{"compound": "thermal ALD of Mo2N on Mo/N-terminated β-Mo2N(001) from MoF5, then NH3", "system": "doses: 10 Pa for 2 s then 100 Pa for 10 s, with 5 s purges", "method": "a mean-field microkinetic model on optB88-vdW//rev-vdW-DF2 (worse than guessing on published processes)", "remark": "this model missed its lab check; the model lacks some of a nitride's states, so a lack of growth may be false; growth from the precursor alone may be false; saturation is unsure, as dense layers rebuild the surface; no growth of Mo2N; that may be false, as this functional puts deposition too far uphill; the outcome rests on a by-product's vapour pressure, which is very unsure", "net number of Mo atoms deposited per unit area per cycle at 200 °C [atoms/nm²]": 0.00, "net number of N atoms deposited per unit area per cycle at 200 °C [atoms/nm²]": 0.00}
{"compound": "Mo deposition on an Mo(111) substrate by thermal ALD with sequential exposures to Mo(C6H6)2 and then O3", "system": "doses: 10 Pa for 2 s then 100 Pa for 10 s, with 5 s purges", "method": "a mean-field microkinetic model on RPBE//rev-vdW-DF2 (worse than guessing on published processes)", "remark": "this model missed its lab check; the growth of metal is probably false, as such processes give oxides; the model has no sink for the precursor's carbon, so any that stays limits growth; saturation is unsure, as dense layers rebuild the surface; no growth of Mo, with solid Mo4O11 favoured; that may be false, as this functional puts deposition too far uphill", "net number of Mo atoms deposited per unit area per cycle at 100 °C [atoms/nm²]": 0.00, "net number of Mo atoms deposited per unit area per cycle at 200 °C [atoms/nm²]": 0.00, "net number of Mo atoms deposited per unit area per cycle at 300 °C [atoms/nm²]": 0.00, "net number of Mo atoms deposited per unit area per cycle at 400 °C [atoms/nm²]": 0.00}
{"compound": "thermal ALD process for Mo5Si3 with MoCl4 as the first precursor and SiH3Cl as the second reactant on Si-terminated Mo5Si3(110)", "system": "doses: 10 Pa for 2 s then 100 Pa for 10 s, with 5 s purges", "method": "a mean-field microkinetic model on rev-vdW-DF2 (worse than guessing on published processes)", "remark": "this model missed its lab check; some by-products' volatility is assumed; by-products leave only because the model's crowding weakens their binding; self-limited growth, off the film's composition; the outcome rests on a by-product's vapour pressure, which is very unsure", "net number of Mo atoms deposited per unit area per cycle at 400 °C [atoms/nm²]": 5.9, "net number of Si atoms deposited per unit area per cycle at 400 °C [atoms/nm²]": 12}
{"compound": "thermal ALD of MoSi2 on Mo/Si-terminated tetragonal MoSi2(110) from MoO2Br2, then SiH2I2", "system": "doses: 10 Pa for 2 s then 100 Pa for 10 s, with 5 s purges", "method": "a mean-field microkinetic model on RPBE//rev-vdW-DF2 (worse than guessing on published processes)", "remark": "this model missed its lab check; some by-products' volatility is assumed; no growth of MoSi2, with solid SiO2 favoured; that may be false, as this functional puts deposition too far uphill", "net number of Mo atoms deposited per unit area per cycle at 100 °C [atoms/nm²]": 0.00, "net number of Si atoms deposited per unit area per cycle at 100 °C [atoms/nm²]": 0.00, "net number of Mo atoms deposited per unit area per cycle at 200 °C [atoms/nm²]": 0.011, "net number of Si atoms deposited per unit area per cycle at 200 °C [atoms/nm²]": 0.022}